Simulation summary

## A15 Cr3Si, As substituting for Si, x_As = 25%
DFT (PBE) results
unit cell dimension a: 4.530 Å
avg. dopant–NN distance (12 neighbors): 2.555 Å
volumetric strain based on volume per atom: 1.229 %

## VNbO4 [P-421m]
DFT (PBE) results
unit cell dimension a: 4.723 Å
cell length c: 5.979 Å
theoretical density: 5.176 g/cm³
mean distance to the closest neighbouring atom: 1.983 Å
minimum nearest-neighbour distance: 1.962 Å

## ordered Cd0.5Zn0.5O [No. 156]
DFT (PBEsol) results
unit cell dimension a: 3.379 Å
cell length c: 5.637 Å
theoretical density: 6.249 g/cm³
mean distance to the closest neighbouring atom: 2.018 Å
minimum nearest-neighbour distance: 1.939 Å

## AlBNP [No. 25]
r2SCAN meta-GGA results
unit cell dimension a: 2.802 Å
unit-cell parameter b: 3.336 Å
cell length c: 4.771 Å

## AlGaGeO5 [No. 7]
DFT (PBE) results
unit cell dimension a: 5.825 Å
unit-cell parameter b: 8.140 Å
cell length c: 10.12 Å
conventional unit-cell parameter β: 125.2 °

## WReO6 [P4/mmm]
DFT (PBE) results
unit cell dimension a: 3.814 Å
cell length c: 7.633 Å

## 1T-HfS2, Te substituting for S, substitution level 1/18
r2SCAN+D3(BJ) results
unit cell dimension a: 3.638 Å
cell length c: 6.002 Å
avg. dopant–NN distance (3 neighbors): 2.853 Å
volumetric strain based on volume per atom: 3.346 %

## HfSSe [No. 11]
r2SCAN+D3(BJ) results
unit cell dimension a: 6.087 Å
unit-cell parameter b: 3.682 Å
cell length c: 6.372 Å

## In2Ga3AlAs6 [Cm]
DFT (PBEsol) results
unit cell dimension a: 13.62 Å
unit-cell parameter b: 4.101 Å
cell length c: 11.62 Å
theoretical density: 5.179 g/cm³
mean distance to the closest neighbouring atom: 2.476 Å
conventional unit-cell parameter β: 115.3 °

## ordered Ge1.5Si1.5N4 [No. 5], O substituting for N (site 2 of 4), substitution level 1/16
DFT (PBEsol) results
unit cell dimension a: 9.352 Å
unit-cell parameter b: 6.719 Å
cell length c: 6.530 Å
avg. dopant–NN distance (3 neighbors): 1.925 Å
volumetric strain based on volume per atom: 1.703 %

## TaTi3Si4 [Pmmm], Hf substituting for Ti (site 2 of 3), 16.7% Hf
DFT (PBEsol) results
unit cell dimension a: 3.601 Å
unit-cell parameter b: 4.394 Å
cell length c: 7.519 Å
avg. dopant–NN distance (12 neighbors): 2.835 Å
volumetric strain based on volume per atom: 2.666 %

## ZrHfBa2O6 [No. 123]
DFT (PBEsol) results
unit cell dimension a: 4.164 Å
cell length c: 8.330 Å

## calcite-type MgCO3, N substituting for O, substitution level 1/18
DFT (PBEsol) results
unit cell dimension a: 4.658 Å
cell length c: 14.97 Å
mean dopant–nearest-neighbour distance: 1.312 Å
volumetric strain based on volume per atom: 0.923 %

## Zn2Mg2S3Se [No. 156]
DFT (PBEsol) results
unit cell dimension a: 3.939 Å
cell length c: 12.90 Å

## wurtzite GaP [P63mc], Sn substituting for P, 1 in 18
DFT (PBEsol) results
unit cell dimension a: 3.847 Å
cell length c: 6.388 Å
avg. dopant–NN distance (4 neighbors): 2.542 Å
volumetric strain based on volume per atom: 1.988 %

## A15 GaNb3 [No. 223]
DFT (PBEsol) results
unit cell dimension a: 5.118 Å
lab value: a = 5.171 Å (Cr3Si type, annealed)

## InSb [No. 156], Zn substituting for In, substitution level 1/18
DFT (PBE) results
unit cell dimension a: 4.657 Å
cell length c: 7.682 Å
avg. dopant–NN distance (4 neighbors): 2.698 Å
volumetric strain based on volume per atom: -1.409 %

## NiKCsF6 [No. 216]
DFT (PBEsol) results
unit cell dimension a: 8.541 Å

## Ga2InPAs2 [No. 156], Si substituting for Ga (next to 1 As and 3 P), x_Si = 5.56%
DFT (PBE) results
unit cell dimension a: 4.117 Å
cell length c: 10.09 Å
avg. dopant–NN distance (4 neighbors): 2.396 Å
volumetric strain based on volume per atom: 0.189 %

## Pd [No. 63]
DFT (PBEsol) results
unit cell dimension a: 2.714 Å
unit-cell parameter b: 4.716 Å
cell length c: 4.563 Å
theoretical density: 12.10 g/cm³
mean distance to the closest neighbouring atom: 2.714 Å
average distance d_avg from Pd to the 12 nearest atoms: 2.744 Å
lab value: Pd (cubic, Fm-3m): density 12 g/cm³ (293 K)

## ZrLiSiP [No. 129]
DFT-LDA results
unit cell dimension a: 3.531 Å
cell length c: 9.605 Å
theoretical density: 4.359 g/cm³
mean distance to the closest neighbouring atom: 2.517 Å
minimum nearest-neighbour distance: 2.448 Å

## ordered Mg0.4Zn0.6O [No. 44], N substituting for O (site 3 of 3), x_N = 20%
DFT (PBE) results
unit cell dimension a: 3.200 Å
unit-cell parameter b: 16.20 Å
cell length c: 4.781 Å
avg. dopant–NN distance (4 neighbors): 2.036 Å
volumetric strain based on volume per atom: 1.080 %

## Al2ZrHf5N2 [No. 8]
DFT (PBEsol) results
unit cell dimension a: 11.32 Å
unit-cell parameter b: 3.294 Å
cell length c: 8.821 Å
theoretical density: 10.76 g/cm³
mean distance to the closest neighbouring atom: 2.349 Å
conventional unit-cell parameter β: 90.02 °

## TaSi2C2Sn [No. 156]
DFT (PBE) results
unit cell dimension a: 3.100 Å
cell length c: 10.44 Å
theoretical density: 7.262 g/cm³
mean distance to the closest neighbouring atom: 2.073 Å
minimum nearest-neighbour distance: 1.875 Å